| compound | space group | system | theory | remark | ΔE vs. Pmm2 order [meV per atom] |
|---|---|---|---|---|---|
| orthorhombic ordered YSc0.5Ga0.5N2 | Pmmm | - | PBEsol | - | 66.58 |
| triclinic Ta-V-Rh-Ni compound Ta5VRhNi | P1 | ordering with P1 symmetry, 50% of pairs unlike | PET-OMat-S (machine-learned potential) | - | -4.617 |
| monoclinic ordered InAs0.25Sb0.75 | Pc | - | TM | doubtful: it includes the strain energy of another functional's geometry | 0.069 |
| tetragonal PbSnTe2 (lead tin telluride) | P4/mmm | - | LDA | doubtful: it includes the strain energy of another functional's geometry | 0.523 |
| tetragonal ordered Ga0.5In0.5P0.5As0.5 | I-4m2 | - | PBEsol | - | 9.694 |
| Zn3HgSe4 | Fmm2 | Aem2 order | SevenNet-0 (machine-learned potential) | - | -0.761 |
| TiTa2NiAl8 | Fmmm | Fmmm order with 80% unlike pairs | PET-OMat-S (machine-learned potential) | - | 37.63 |
| orthorhombic ordered Mg0.25Zn0.25Hg0.5Se0.25Te0.75 | Aem2 | - | PBEsol | - | -8.097 |
| In4P2BiSb | Pm | Pm order with 83% unlike pairs | r2SCAN | - | 0.776 |
| monoclinic In4N2PAs | Pm | - | PET-MAD-S 1.6 (machine-learned potential) | - | -50.73 |
| orthorhombic ordered Cd0.5Hg0.5S0.5Se0.5 | P2221 | - | revTPSS | doubtful: it includes the strain energy of another functional's geometry | -0.067 |
| CrFePt2 | Pmmn | - | PET-OMat-S (machine-learned potential) | - | -26.69 |
| Al2In2NPAs2 | C2 | - | HSE06 | doubtful: it includes the strain energy of another functional's geometry | -41.46 |
| monoclinic MnFe3B4 (manganese iron boride) | C2/c | - | HISS | doubtful: it includes the strain energy of another functional's geometry | 17.06 |
| orthorhombic ordered CdS0.25Se0.25Te0.5 | Fmm2 | - | PBEsol+D3 | doubtful: it includes the strain energy of another functional's geometry | -0.600 |
| hexagonal Mo3VS8 (molybdenum vanadium sulfide) | P63/mmc | - | MS-PBEl | doubtful: it includes the strain energy of another functional's geometry | 5.040 |
| monoclinic CaSnCd2O4 (calcium tin cadmium oxide) | Pm | - | HSE06 | doubtful: it includes the strain energy of another functional's geometry | 40.79 |
| orthorhombic Ir-Co-Ni-Al compound IrCoNi2Al4 | Pmmm | - | PET-OMat-S (machine-learned potential) | - | 4.251 |
| SiSSe | P2221 | - | LDA | - | -12.71 |
| Cu4In3Bi | C2/c | - | HSE12 | doubtful: it includes the strain energy of another functional's geometry | -4.026 |